DFT results

compound & system & method & remark & result \\
\hline
OH-terminated α-cristobalite SiO$_{2}$(101) bearing 4.9 single Si–OH groups per square nanometer & Si atom (in C2H8NOSi; bonded to H, O and N, and to O of the surface) of the adsorbed product of the step O-SiH(NMe2)2* + H2O → O-SiH(NMe2)(OH)* + HNMe2 (earlier: SiH(NMe2)3 binds at O-H and loses NMe2 as HNMe2), adsorption density 0.61 nm⁻² & r2SCAN on r2SCAN+rVV10 geometries & the product may have lower forms & Bader charge of Si (ground state) 3.04 e; Bader charge of Si (with the core hole, counting its charge) 2.96 e; adsorbate's gain of Bader electrons with the core hole (which overstates the charge transfer) 0.22 \\
Si(100)-(2×1), with one H on each dimer atom & surface Si atom (bonded to 3 Si, and to Mo of the adsorbate; 0.1 Å below the adsorbate-free surface's top heavy atom) beside the adsorbed product of the step Si-H* + MoO2Cl2 → Si-MoO2Cl* + HCl, coverage 0.85 per nm² & r2SCAN on r2SCAN+rVV10 geometries & the product may have lower forms & Bader charge of Si (ground state) -0.19 e; Bader charge of Si (with the core hole, counting its charge) -1.30 e \\